Relaxed structures from a DFT study of O on C's site at the Si core of the 90° Shockley partial in SiC (F-43m)

They can include metastable forms and reference structures, such as a clean host or a free molecule. Learned potentials proposed many of the starting structures, and made any amorphous part.

The defect in the dipole's cell (C287OSi288, charge +2), relaxed in r2SCAN:
576
Lattice="15.0888 -15.1411 0.0158 16.9147 15.1411 -0.0209 0 0 12.3218" pbc="T T T"
C 12.055 -10.413 0.01
Si 13.837 -9.778 0.009
C 8.442 -7.884 0.016
C 13.822 -7.88 0.007
Si 15.608 -7.254 0.006
Si 10.237 -7.245 0.007
C 15.642 -5.362 0.006
C 20.927 -5.382 0.006
Si 22.7 -4.784 0.022
Si 6.59 -4.706 0.003
Si 12.088 -4.71 0.008
Si 17.433 -4.735 0.004
C 22.752 -2.9 0.024
C 27.845 -2.914 0.007
C 6.518 -2.808 0.002
C 12.174 -2.811 0.015
C 17.536 -2.845 0.002
Si 2.863 -2.199 0.004
Si 14.032 -2.193 0.008
C 2.615 -0.311 0.026
C 14.284 -0.309 0.009
Si 0.806 0.323 0
Si 6.029 0.365 0.006
C 16.281 2.214 -0.002
C 27.27 2.158 0.004
Si 18.086 2.844 -0.006
Si 29.045 2.829 -0.008
Si 12.841 2.914 -0.003
C 18.155 4.734 0.001
C 23.55 4.68 0.028
C 12.871 4.773 0.005
Si 25.352 5.323 0.003
Si 14.636 5.385 0.002
Si 19.952 5.351 0.004
C 9.341 7.248 -0.004
C 14.637 7.259 0.006
C 19.966 7.251 0.002
Si 11.106 7.86 0.018
Si 16.401 7.89 -0.001
Si 21.752 7.879 0.005
C 11.081 9.719 0.047
C 16.361 9.776 -0.005
C 21.727 9.785 -0.004
Si 12.827 10.36 0.005
Si 18.122 10.407 -0.009
C 18.027 12.297 -0.017
Si 14.469 12.91 -0.019
Si 10.957 0.519 0.117
Si 23.546 2.752 0.065
Si 24.523 -2.322 0.17
C 25.057 -0.499 0.605
Si 8.852 0.601 1.019
C 26.591 -0.492 1.315
C 13.055 -12.934 1.545
Si 14.815 -12.294 1.549
C 14.74 -10.405 1.548
C 20.036 -10.375 1.533
Si 16.506 -9.771 1.546
C 11.129 -7.885 1.547
C 16.491 -7.884 1.545
C 21.777 -7.883 1.538
Si 12.93 -7.255 1.548
Si 18.262 -7.251 1.544
Si 23.547 -7.288 1.55
C 18.291 -5.37 1.544
C 7.539 -5.31 1.547
C 12.962 -5.348 1.55
Si 20.067 -4.753 1.546
Si 9.354 -4.694 1.517
Si 14.773 -4.73 1.548
C 20.148 -2.87 1.54
C 9.368 -2.674 1.487
Si 5.577 -2.164 1.54
Si 16.699 -2.204 1.54
Si 11.339 -2.141 1.549
C 22.171 -0.383 1.489
C 16.933 -0.317 1.528
Si 18.765 0.311 1.499
Si 30.173 0.313 1.51
C 3.267 2.225 1.532
C 13.653 2.229 1.542
C 18.962 2.198 1.528
C 8.465 2.33 1.462
Si 20.798 2.801 1.533
Si 4.987 2.899 1.515
Si 15.438 2.857 1.54
Si 10.225 2.982 1.52
C 15.498 4.741 1.542
C 20.846 4.706 1.543
C 26.245 4.665 1.538
C 10.225 4.812 1.537
Si 6.697 5.407 1.508
Si 11.999 5.398 1.543
Si 17.279 5.37 1.54
C 22.664 7.245 1.549
C 17.29 7.259 1.541
Si 13.751 7.881 1.547
Si 19.068 7.886 1.539
C 13.714 9.754 1.548
C 19.035 9.783 1.535
Si 15.461 10.398 1.536
Si 20.806 10.418 1.529
C 15.37 12.283 1.523
Si 17.105 12.931 1.522
C 16.89 14.822 1.517
Si 11.132 -9.809 1.551
Si 7.54 -7.255 1.556
C 23.542 -5.443 1.559
Si 25.291 -4.834 1.625
C 3.813 -2.824 1.552
C 14.874 -2.834 1.55
Si 21.924 -2.272 1.554
Si 26.965 -2.327 1.554
C 5.328 -0.277 1.595
C 11.73 -0.28 1.607
Si 3.466 0.341 1.558
Si 13.511 0.343 1.564
Si 26.27 2.723 1.551
Si 22.653 5.318 1.567
C 11.991 7.252 1.556
C 25.262 -2.992 1.715
C 24.386 2.106 1.656
Si 23.921 0.231 1.869
O 9.255 -0.005 2.926
C 29.28 -0.334 3.01
Si 21.342 0.267 3.019
Si 27.402 0.265 2.962
Si 7.585 2.957 3.011
C 7.587 4.799 3.041
C 15.719 -12.926 3.087
Si 17.465 -12.285 3.09
C 12.051 -10.421 3.088
C 17.398 -10.403 3.085
Si 13.835 -9.783 3.087
Si 19.15 -9.761 3.08
C 8.44 -7.89 3.097
C 13.822 -7.885 3.087
C 19.133 -7.891 3.082
Si 15.608 -7.257 3.085
Si 20.895 -7.272 3.08
Si 10.235 -7.248 3.085
C 15.644 -5.365 3.085
C 20.903 -5.417 3.085
C 10.251 -5.305 3.075
Si 22.669 -4.844 3.092
Si 6.617 -4.719 3.094
Si 12.083 -4.708 3.089
Si 17.433 -4.736 3.084
C 22.675 -3.019 3.089
C 27.848 -2.9 3.102
C 12.158 -2.802 3.1
C 17.533 -2.848 3.081
C 6.59 -2.72 3.09
Si 8.442 -2.425 3.053
Si 2.858 -2.201 3.087
Si 14.032 -2.19 3.094
Si 19.327 -2.224 3.078
C 2.629 -0.31 3.085
C 14.29 -0.304 3.114
C 19.546 -0.336 3.057
Si 0.821 0.324 3.069
Si 16.112 0.328 3.087
Si 10.959 0.457 3.102
C 16.288 2.214 3.079
C 21.659 2.155 3.096
C 27.246 2.164 3.064
C 5.851 2.322 3.062
C 11.043 2.291 3.062
Si 18.093 2.841 3.074
Si 29.034 2.818 3.06
Si 12.823 2.891 3.078
C 18.159 4.734 3.079
C 23.546 4.677 3.129
C 12.856 4.756 3.084
Si 25.352 5.316 3.087
Si 9.347 5.412 3.075
Si 14.63 5.377 3.083
Si 19.956 5.351 3.082
C 9.339 7.257 3.083
C 14.632 7.252 3.085
C 19.971 7.257 3.08
Si 11.109 7.855 3.102
Si 16.398 7.886 3.081
Si 21.761 7.881 3.085
C 11.09 9.704 3.129
C 16.359 9.772 3.076
C 21.741 9.809 3.075
Si 12.826 10.363 3.094
Si 18.119 10.405 3.073
C 18.024 12.295 3.063
Si 14.464 12.919 3.055
Si 6.036 0.466 3.165
Si 23.534 2.752 3.186
Si 24.356 -2.347 3.267
C 23.844 -0.513 3.732
Si 8.143 0.513 4.241
C 22.304 -0.503 4.405
C 26.734 -0.379 4.547
C 8.459 2.303 4.537
C 13.041 -12.937 4.621
Si 14.81 -12.3 4.626
C 14.736 -10.408 4.628
C 20.037 -10.372 4.624
Si 11.15 -9.786 4.63
Si 16.504 -9.774 4.626
C 11.139 -7.873 4.625
C 16.488 -7.887 4.626
C 21.78 -7.882 4.62
Si 7.538 -7.258 4.641
Si 12.936 -7.251 4.626
Si 18.259 -7.256 4.622
Si 23.547 -7.278 4.638
C 18.286 -5.377 4.624
C 23.544 -5.427 4.645
C 7.538 -5.318 4.635
C 12.967 -5.349 4.624
Si 20.061 -4.767 4.623
Si 9.354 -4.709 4.629
Si 14.776 -4.731 4.625
C 20.134 -2.894 4.621
C 3.802 -2.837 4.624
C 14.882 -2.839 4.626
C 9.369 -2.722 4.613
Si 21.907 -2.329 4.612
Si 26.959 -2.27 4.632
Si 5.552 -2.16 4.648
Si 16.701 -2.204 4.622
Si 11.295 -2.148 4.64
C 16.937 -0.318 4.622
Si 3.433 0.336 4.633
Si 18.745 0.315 4.603
Si 30.153 0.31 4.569
C 3.266 2.226 4.615
C 13.641 2.232 4.622
C 18.95 2.204 4.617
Si 20.778 2.815 4.621
Si 26.341 2.803 4.637
Si 4.988 2.903 4.614
Si 10.211 2.926 4.61
Si 15.435 2.855 4.62
C 15.496 4.739 4.622
C 20.839 4.716 4.627
C 26.28 4.709 4.622
C 10.218 4.777 4.611
Si 6.701 5.403 4.593
Si 11.991 5.384 4.629
Si 17.279 5.367 4.62
C 11.988 7.243 4.639
C 17.289 7.256 4.62
C 22.66 7.25 4.631
Si 13.75 7.874 4.628
Si 19.067 7.882 4.621
C 13.716 9.746 4.628
C 19.033 9.778 4.614
Si 15.461 10.399 4.616
Si 20.804 10.412 4.619
C 15.369 12.288 4.601
Si 17.107 12.933 4.601
C 16.893 14.825 4.582
Si 25.3 -4.822 4.684
C 25.277 -2.972 4.74
C 5.205 -0.286 4.655
C 11.535 -0.254 4.688
Si 13.453 0.357 4.65
C 24.559 2.14 4.741
Si 22.646 5.33 4.65
Si 24.989 0.257 4.954
C 7.867 -0.286 5.936
Si 21.515 0.258 6.048
Si 8.302 -2.144 6.114
C 19.633 -0.339 6.103
C 29.363 -0.338 6.125
Si 27.568 0.264 6.081
C 21.691 2.156 6.138
C 5.885 2.253 6.138
Si 7.595 2.935 6.103
C 7.586 4.786 6.123
C 18.031 12.299 6.145
Si 14.47 12.91 6.143
C 15.716 -12.926 6.167
Si 17.462 -12.284 6.168
C 12.055 -10.413 6.172
C 17.399 -10.399 6.165
Si 13.837 -9.778 6.17
Si 19.15 -9.745 6.159
C 8.442 -7.886 6.18
C 13.822 -7.88 6.168
C 19.139 -7.873 6.162
Si 15.608 -7.254 6.167
Si 20.907 -7.254 6.161
Si 10.238 -7.25 6.166
C 15.642 -5.362 6.167
C 20.927 -5.383 6.167
C 10.266 -5.324 6.155
Si 22.7 -4.784 6.183
Si 6.591 -4.707 6.179
Si 12.088 -4.713 6.162
Si 17.432 -4.735 6.165
C 22.752 -2.9 6.185
C 27.845 -2.914 6.168
C 6.521 -2.809 6.168
C 12.177 -2.813 6.155
C 17.536 -2.845 6.163
Si 2.869 -2.198 6.174
Si 14.032 -2.194 6.162
Si 19.338 -2.222 6.154
C 2.636 -0.309 6.181
C 14.286 -0.31 6.164
Si 0.816 0.324 6.159
Si 16.098 0.327 6.152
Si 6.066 0.367 6.165
C 16.281 2.214 6.16
C 27.27 2.158 6.166
C 11.079 2.356 6.157
Si 18.085 2.844 6.156
Si 23.546 2.752 6.226
Si 29.045 2.829 6.154
Si 12.835 2.911 6.166
C 18.155 4.734 6.162
C 23.55 4.679 6.19
C 12.871 4.771 6.167
Si 25.352 5.322 6.167
Si 9.347 5.398 6.151
Si 14.635 5.385 6.165
Si 19.951 5.352 6.166
C 9.341 7.246 6.159
C 14.637 7.259 6.167
C 19.966 7.252 6.163
Si 11.105 7.859 6.181
Si 16.401 7.891 6.161
Si 21.752 7.879 6.169
C 11.081 9.718 6.208
C 16.363 9.777 6.157
C 21.728 9.786 6.157
Si 12.827 10.359 6.167
Si 18.124 10.409 6.155
Si 24.522 -2.322 6.331
Si 10.919 0.518 6.315
C 25.057 -0.499 6.767
Si 8.825 0.515 7.335
C 26.591 -0.492 7.476
C 9.403 -2.729 7.611
C 8.454 2.322 7.626
C 13.056 -12.933 7.706
Si 14.817 -12.294 7.709
C 14.74 -10.404 7.709
C 20.036 -10.37 7.688
Si 11.131 -9.805 7.713
Si 16.507 -9.771 7.706
C 11.128 -7.882 7.71
C 16.491 -7.884 7.706
C 21.778 -7.884 7.697
Si 12.929 -7.252 7.709
Si 18.262 -7.252 7.704
Si 23.547 -7.288 7.711
Si 7.542 -7.239 7.722
C 18.291 -5.37 7.705
C 23.542 -5.443 7.72
C 7.547 -5.3 7.709
C 12.959 -5.345 7.709
Si 20.067 -4.754 7.706
Si 9.359 -4.664 7.676
Si 14.77 -4.728 7.708
C 20.148 -2.87 7.701
C 3.825 -2.814 7.715
C 14.87 -2.833 7.709
Si 21.924 -2.272 7.715
Si 26.964 -2.327 7.715
Si 5.605 -2.15 7.732
Si 16.696 -2.203 7.701
Si 11.335 -2.146 7.691
C 22.171 -0.383 7.65
C 16.933 -0.317 7.687
Si 3.486 0.346 7.717
Si 13.506 0.336 7.723
Si 18.764 0.311 7.659
Si 30.176 0.314 7.669
C 3.268 2.228 7.69
C 13.651 2.224 7.703
C 18.962 2.199 7.689
Si 26.27 2.724 7.713
Si 20.798 2.802 7.695
Si 4.986 2.905 7.674
Si 15.433 2.855 7.703
Si 10.206 2.959 7.689
C 15.498 4.74 7.704
C 20.848 4.708 7.704
C 26.245 4.666 7.701
C 10.223 4.801 7.7
Si 22.655 5.323 7.729
Si 6.699 5.404 7.666
Si 11.994 5.39 7.707
Si 17.278 5.37 7.702
C 11.99 7.248 7.718
C 17.291 7.261 7.702
C 22.667 7.25 7.71
Si 13.749 7.878 7.708
Si 19.07 7.889 7.702
C 13.714 9.753 7.709
C 19.04 9.787 7.696
Si 15.461 10.398 7.697
Si 20.816 10.427 7.698
C 15.371 12.283 7.684
Si 17.107 12.931 7.683
C 16.895 14.823 7.673
Si 25.291 -4.834 7.786
C 5.362 -0.26 7.762
C 11.76 -0.295 7.751
C 24.386 2.106 7.818
C 25.262 -2.992 7.876
Si 23.92 0.231 8.03
C 9.093 -0.276 9.059
Si 27.403 0.265 9.123
C 15.719 -12.925 9.247
Si 17.465 -12.285 9.25
C 12.051 -10.418 9.25
C 17.398 -10.402 9.246
Si 13.835 -9.78 9.248
Si 19.151 -9.759 9.239
C 13.821 -7.882 9.248
C 19.133 -7.889 9.243
Si 15.608 -7.255 9.246
Si 20.896 -7.272 9.24
Si 10.233 -7.232 9.247
C 15.641 -5.363 9.247
C 20.903 -5.417 9.245
C 10.251 -5.297 9.236
Si 17.431 -4.735 9.245
C 17.53 -2.848 9.242
Si 2.862 -2.199 9.246
Si 19.325 -2.224 9.239
Si 8.591 -2.104 9.187
C 2.631 -0.308 9.239
C 19.544 -0.336 9.218
C 29.281 -0.334 9.169
Si 0.824 0.325 9.226
Si 16.11 0.327 9.247
Si 21.341 0.268 9.18
C 11.019 2.242 9.221
C 16.288 2.214 9.239
C 27.246 2.164 9.225
C 5.83 2.348 9.227
Si 18.092 2.842 9.234
Si 29.034 2.82 9.22
Si 12.798 2.864 9.237
Si 7.58 2.956 9.172
C 12.849 4.74 9.245
C 18.161 4.736 9.239
C 7.584 4.804 9.203
Si 25.352 5.323 9.248
Si 9.345 5.409 9.234
Si 14.623 5.368 9.243
Si 19.958 5.356 9.243
C 14.63 7.247 9.246
C 9.339 7.257 9.243
C 19.977 7.263 9.241
Si 16.397 7.885 9.242
Si 21.769 7.9 9.246
C 16.359 9.771 9.237
C 21.761 9.827 9.236
Si 18.121 10.406 9.234
C 18.025 12.296 9.224
Si 14.464 12.919 9.215
C 8.441 -7.885 9.258
Si 22.669 -4.843 9.253
Si 12.077 -4.701 9.25
Si 6.646 -4.645 9.255
C 22.675 -3.019 9.25
C 27.848 -2.9 9.262
C 12.156 -2.8 9.261
C 6.644 -2.672 9.253
Si 14.023 -2.188 9.253
C 14.297 -0.305 9.273
Si 10.869 0.356 9.251
C 21.66 2.156 9.257
Si 23.535 2.754 9.347
C 23.547 4.68 9.29
Si 11.109 7.854 9.263
C 11.091 9.703 9.29
Si 12.826 10.362 9.255
Si 24.356 -2.346 9.428
Si 6.011 0.502 9.373
C 23.843 -0.513 9.893
Si 8.107 0.522 10.403
C 22.304 -0.502 10.566
C 26.735 -0.379 10.707
Si 30.153 0.311 10.728
C 8.445 2.324 10.712
C 16.892 14.825 10.74
C 13.041 -12.937 10.782
Si 14.809 -12.299 10.786
C 14.736 -10.408 10.789
C 20.033 -10.365 10.79
Si 11.149 -9.781 10.791
Si 16.505 -9.774 10.787
C 11.137 -7.866 10.787
C 16.488 -7.887 10.787
C 21.779 -7.879 10.782
Si 18.259 -7.256 10.783
Si 23.547 -7.277 10.797
Si 7.541 -7.24 10.797
Si 12.934 -7.246 10.788
C 18.286 -5.377 10.785
C 23.544 -5.426 10.805
C 7.546 -5.303 10.794
C 12.964 -5.344 10.788
Si 20.06 -4.767 10.784
Si 25.3 -4.822 10.844
Si 9.355 -4.663 10.785
Si 14.773 -4.728 10.787
C 20.134 -2.894 10.782
C 3.804 -2.835 10.782
C 14.876 -2.837 10.789
C 9.393 -2.727 10.793
Si 21.906 -2.329 10.772
Si 26.959 -2.27 10.792
Si 5.563 -2.151 10.78
Si 11.29 -2.151 10.815
Si 16.697 -2.203 10.784
C 5.162 -0.286 10.833
C 16.935 -0.318 10.784
Si 3.413 0.335 10.801
Si 13.45 0.349 10.805
Si 18.744 0.315 10.765
C 3.257 2.227 10.78
C 13.641 2.227 10.781
C 18.95 2.204 10.778
Si 20.778 2.817 10.782
Si 26.341 2.804 10.797
Si 4.976 2.912 10.776
Si 10.202 2.916 10.753
Si 15.432 2.853 10.777
C 15.496 4.738 10.782
C 20.841 4.719 10.788
C 26.281 4.711 10.782
C 10.219 4.774 10.77
Si 22.648 5.335 10.81
Si 6.698 5.407 10.751
Si 11.989 5.38 10.785
Si 17.278 5.367 10.78
C 11.988 7.241 10.799
C 17.29 7.256 10.781
C 22.664 7.257 10.791
Si 13.749 7.873 10.787
Si 19.068 7.884 10.78
C 13.716 9.745 10.788
C 19.035 9.779 10.774
Si 15.46 10.398 10.776
Si 20.808 10.416 10.772
C 15.369 12.288 10.762
Si 17.106 12.932 10.76
C 25.277 -2.972 10.9
C 11.579 -0.266 10.853
C 24.56 2.141 10.901
Si 24.989 0.258 11.114
C 7.81 -0.282 12.143
Si 21.515 0.258 12.209
Si 27.568 0.264 12.241
Si 7.581 2.952 12.25
C 15.712 -12.926 12.33
Si 17.458 -12.284 12.33
C 17.397 -10.399 12.328
Si 19.149 -9.744 12.324
C 19.139 -7.873 12.325
Si 20.907 -7.253 12.323
C 10.263 -5.313 12.318
Si 19.338 -2.222 12.314
Si 8.296 -2.135 12.252
C 19.633 -0.339 12.264
C 29.363 -0.338 12.285
Si 16.097 0.328 12.316
C 21.692 2.156 12.299
C 5.878 2.254 12.303
C 11.083 2.359 12.314
C 7.582 4.795 12.289
Si 9.347 5.401 12.305
